Q: What does PBEsol give for the band of the umbrella of SiH3 bonded to Si (one mode per cell) at the reacting site after the step SiH4(g) → SiH3* + H* (at the two atoms of one dimer (bare Si and bare Si)) on clean Si0.75Ge0.25(001)-2×1 (A_cell = 2.4 nm²) (remark: not checked against measurements; the product may have lower forms; rough, from few k-points)?
A: The IR intensity per cell summed over both in-plane directions is 210 km/mol.

Q: What does PBEsol give for the band of the O-H stretch of OH bonded to three Zn (3 modes per cell) at the reacting site before the step O-H* + MoO2Cl2 → O-MoO2Cl* + HCl on ZnO(0001) (wurtzite, hydroxylated, bridging OH 5.6/nm²) (A_cell = 1.1 nm²) (remark: not checked against measurements; the slab has an unscreened polarization field)?
A: The IIR per cell (E ⊥ surface) is 4.8 km/mol.